- GaGeNbO6 (P321, no. 150), treated as non-magnetic: r²SCAN+U formation enthalpy -2.37 eV per atom
- GeSc3Se2 (0 0 1) (Immm, no. 71): r²SCAN electron work function 2.94 eV
- AlO12Re4 (P2_1/c, no. 14): r²SCAN magnetic moment 0.00 μB/atom
- B2Ge2O7 (Cm, no. 8): r²SCAN crystallographic density D_x 2.64 g cm⁻³, energy relative to competing phases 69 meV atom⁻¹, atomization energy per atom 5.72 eV per atom
- As5La2NbSr2 (P2_1/m, no. 11), treated as non-magnetic: r²SCAN crystallographic density D_x 5.32 g cm⁻³, atomization energy per atom 4.54 eV per atom, total DOS at the Fermi energy 0.073 per eV per atom
- Fe3SnO5F3 (Pm): r²SCAN+U modulus of elasticity in shear 72 GPa, modulus of elasticity 188 GPa
- BeCSr (P6_3/mmc, no. 194): a learned potential, on a structure that the potential relaxed and DFT didn't mean atomic volume of the structure optimised with a machine-learned potential and not with DFT 14.25 Å³ per atom, ΔE_f with both energy and relaxation from an ML potential instead of DFT 0.234 eV per atom, machine-learned force field energy above the hull of competing phases (MLFF-optimised geometry, not optimised by DFT) 454 meV atom⁻¹
- F3IMn2 (Pc, no. 7): r²SCAN+U magnetic moment 0.00 μB/atom
- Zn2Ni2O5 (C2/m): r²SCAN+U largest atomic magnetic moment 1.68 μ_B, saturation magnetization 0.00 T, energy by which FM order is favored over the best competing order -31 meV per magnetic atom
- NaMn2FeO4 (Pmn21): r²SCAN+U, by a search for non-collinear orders total magnetic moment allowing for noncollinear order 5.00 μB per formula unit
- TiTaBi2 (Cmce): r²SCAN+rVV10 average volume per atom 25.0 Å³ per atom
- CoIr2S5 (P2_1/m, no. 11): HSE06+D3 average volume per atom 17.2 Å³ per atom
- CrFe2GaO6 (R3, no. 146): r²SCAN+U compression modulus 225 GPa
- CO5Zn3 (C2, no. 5), treated as non-magnetic: r²SCAN+rVV10 computed E_gap 2.05 eV
- NiAs-type chromium(II) selenide (20-23) (P6_3/mmc, no. 194): r²SCAN+rVV10 specific surface energy 0.73 J m-2
- BeIn2GeSb4 (I-4): r²SCAN crystallographic density D_x 5.54 g cm⁻³, energy relative to competing phases 25 meV atom⁻¹, atomization energy per atom 2.94 eV per atom
- AuGaTi2 (P4_2/mmc, no. 131): r²SCAN formation enthalpy -0.37 eV per atom
- marcasite cobalt disulfide (2 1 0): r²SCAN+rVV10 specific surface energy 0.91 J m-2
- CoCuMgNiSe4 (P3m1, no. 156): r²SCAN+rVV10 magnetic moment 0.32 μB/atom
- As2CdGe2P2Zn (C2, no. 5): r²SCAN+rVV10 compression modulus 74 GPa
- BaBrNaPo (1 1 2) (P4/nmm, no. 129): r²SCAN specific surface energy 0.35 J m-2
- AlFe2Si (P2_1, no. 4), double counting: fixed, bands: pbesol, kelvin: 600: PBEsol+DMFT at 600 K with a fixed double counting magnetic-ion contribution to the states at the poorer edge of the DMFT gap (0 if there is no gap or a wide band sets it) 0.00 %
- K3Nd2Sb3 (C2/m): r²SCAN+rVV10 crystallographic density D_x 4.21 g cm⁻³, energy relative to competing phases 123 meV atom⁻¹
- As2InRu (P2_1/c, no. 14), treated as non-magnetic: r²SCAN+rVV10 average volume per atom 19.0 Å³ per atom